Simulation summary

C6H10F6N2Si [P2/c]
functional: r²SCAN+rVV10
remark: doubtful
hole conductivity effective mass (directional harmonic mean): 5.379 m_0

ilmenite-type zinc metasilicate [R-3, No. 148], uniaxial strain ∥ [0001]: +3.6%, transverse dimensions constant
functional: DFT (r2SCAN)
remark: doubtful
hole conductivity effective mass (directional harmonic mean): 1.809 m_0

GaLuB<sub>2</sub>O<sub>6</sub> [R-3, No. 148]
functional: DFT (PBEsol)
hole conductivity effective mass (directional harmonic mean): 1.779 m_0
shear modulus (VRH average): 82.27 GPa
E<sub>VRH</sub>: 213.7 GPa
second-order elastic constant C<sub>11</sub>: 353.8 GPa
second-order elastic constant C<sub>12</sub>: 138.9 GPa

RbCl<sub>2</sub> [I4/mmm, No. 139], biaxial ε<sub>∥</sub> = +1.5%, (110) plane
functional: AM05
hole conductivity effective mass (directional harmonic mean): 1.447 m_0
elastic strain energy: 1.210 meV atom⁻¹
average in-plane stress (σ<sub>xx</sub> + σ<sub>yy</sub>)/2 (tensile > 0): 0.344 GPa

Ca4Zr3O10 [I4/mmm], at 6 GPa
functional: DFT (r2SCAN)
hole conductivity effective mass (directional harmonic mean): 1.373 m_0

TlHgCsCl<sub>6</sub> [P312, No. 149]
functional: r²SCAN+SOC
remark: doubtful
hole conductivity effective mass (directional harmonic mean): 4.851 m_0

Sr2GeO2Te2 [C2/m]
functional: DFT (r2SCAN)
hole conductivity effective mass (directional harmonic mean): 0.379 m_0

anti-B-sesquioxide-type magnesium nitride
functional: SOGGA11
remark: doubtful
hole conductivity effective mass (directional harmonic mean): 1.222 m_0

TlKI<sub>2</sub> [R-3m, No. 166], pressure: 4 GPa
functional: N12
hole conductivity effective mass (directional harmonic mean): 0.673 m_0

Hf<sub>2</sub>Ba<sub>3</sub>S<sub>7</sub> [I4/mmm, No. 139]
functional: LAK
hole conductivity effective mass (directional harmonic mean): 0.849 m_0

XeC<sub>2</sub>O<sub>4</sub>F<sub>2</sub> [C2/m, No. 12], pressure: 1.5 GPa
functional: SCAN+rVV10
remark: doubtful
hole conductivity effective mass (directional harmonic mean): 3.529 m_0

ZnCd<sub>2</sub>S<sub>2</sub>Se [Imm2, No. 44]
functional: DFT (r2SCAN)
hole conductivity effective mass (directional harmonic mean): 0.351 m_0

VSrSbO<sub>6</sub> [P-1, No. 2], P-1-ordered, unlike-pair fraction 67%
functional: revTPSS
remark: doubtful
hole conductivity effective mass (directional harmonic mean): 2.250 m_0

Zn<sub>5</sub>MgS<sub>3</sub>Te<sub>3</sub> [P3m1, No. 156], [11-20] axis strained uniaxially by -0.75%
functional: DFT (LDA)
remark: doubtful: the gap is so narrow that the bands may be inverted
hole conductivity effective mass (directional harmonic mean): 0.225 m_0

C<sub>8</sub>H<sub>6</sub>Te<sub>2</sub> [P2<sub>1</sub>/c, No. 14]
functional: optB88-vdW
remark: doubtful
hole conductivity effective mass (directional harmonic mean): 1.350 m_0

AgNaI<sub>6</sub> [P-1, No. 2], under biaxial strain of +1.5% in the (001) plane, other dimensions fixed
functional: GLLB-SC
remark: doubtful
hole conductivity effective mass (directional harmonic mean): 1.014 m_0